Computed values

SrPbSnF6 (Cmcm, #63) / r2SCAN+rVV10 / density ρ: 5.63 g/cm³ / energy relative to the most stable decomposition products: 37 meV per atom / cohesive energy: 4.61 eV atom⁻¹
lithium zinc vanadate (LiZnVO4) (Cmcm, #63) / r²SCAN / density ρ: 4.15 g/cm³ / energy relative to the most stable decomposition products: 23 meV per atom / cohesive energy: 5.03 eV atom⁻¹; vs measured: LiZnVO4 (spinel, Fd-3m): density = 4.34 g/cm³ (high-pressure spinel form, X-ray density)
barium zinc fluoride (BaZnF4) (I4_1/a, #88) / r²SCAN / density ρ: 4.64 g/cm³ / energy relative to the most stable decomposition products: 47 meV per atom / cohesive energy: 4.53 eV atom⁻¹
Pr2FeAl4Si2 (I4/mmm) / r²SCAN / density ρ: 4.74 g/cm³ / energy relative to the most stable decomposition products: 79 meV per atom / DOS at the Fermi level: 0.42 per eV per atom
CaLa3Ru2 (P6/mmm) / r²SCAN / density ρ: 6.14 g/cm³ / energy relative to the most stable decomposition products: 130 meV per atom / cohesive energy: 4.54 eV atom⁻¹ / DOS at the Fermi level: 0.69 per eV per atom
YbPdBi (F-43m) / r2SCAN+rVV10 / density ρ: 10.98 g/cm³ / energy relative to the most stable decomposition products: -84 meV per atom / cohesive energy: 3.96 eV atom⁻¹ / DOS at the Fermi level: 2.14 per eV per atom
K4PbF6 (R-3c) / r²SCAN / density ρ: 3.73 g/cm³ / energy relative to the most stable decomposition products: 53 meV per atom / cohesive energy: 3.82 eV atom⁻¹
sodium hexafluorozirconate(IV) (Na2ZrF6) (P-1, #2) / r²SCAN / density ρ: 3.48 g/cm³ / energy relative to the most stable decomposition products: 9 meV per atom / cohesive energy: 5.09 eV atom⁻¹
HoOsSi (Pnma, #62) / r²SCAN / density ρ: 12.04 g/cm³ / energy relative to the most stable decomposition products: 15 meV per atom / DOS at the Fermi level: 0.83 per eV per atom
tin(IV) dichloride difluoride (SnCl2F2) (I4/mmm, #139) / rev-vdW-DF2 / density ρ: 3.11 g/cm³ / energy relative to the most stable decomposition products: -26 meV per atom
K3IrCl6 (P2_1/c, #14) / r²SCAN / density ρ: 3.12 g/cm³ / energy relative to the most stable decomposition products: 22 meV per atom / cohesive energy: 3.39 eV atom⁻¹
rock-salt praseodymium monophosphide / PBEsol / density ρ: 5.63 g/cm³ / DOS at the Fermi level: 0.12 per eV per atom; vs measured: density = 5.636 g/cm³ (X-ray)
Pb2BiF7 (Cm, #8) / PBEsol / density ρ: 8.11 g/cm³
NpAu2Sn (Fm-3m) / r²SCAN / density ρ: 14.04 g/cm³ / cohesive energy: 4.07 eV atom⁻¹
CsCu2Si (P6_3/mmc, #194) / r2SCAN+rVV10 / density ρ: 5.02 g/cm³ / cohesive energy: 3.51 eV atom⁻¹ / DOS at the Fermi level: 0.432 per eV per atom
NaSrPd4 (Cmmm, #65) / r²SCAN / density ρ: 7.31 g/cm³ / cohesive energy: 3.57 eV atom⁻¹ / DOS at the Fermi level: 0.459 per eV per atom